Calculated properties

Q: What does r2SCAN meta-GGA give for a Ga atom (bonded to 4 O; 3.68 Å from the defect) at interstitial H (charge -1; as H on metal; nearest metals Zn at 1.6 Å, Zn at 1.8 Å, Zn at 3.3 Å, Ga at 3.4 Å and Ga at 3.7 Å) in amorphous InGaZnO4 of low density (5.24 g/cm³) (remark: not checked against measurements; a learned potential made the glass; usually not the lowest form at this charge; without the cell's charged background, about 0.2 eV higher per unit of positive charge; with the core hole its sign may differ)?
A: The initial-state ΔBE(Ga 1s) vs. the Ga mean in the defect-free film is 0.05 eV and the initial-state contribution to the Ga 1s binding energy shift, referenced to the same atom with no defect present is 0.13 eV.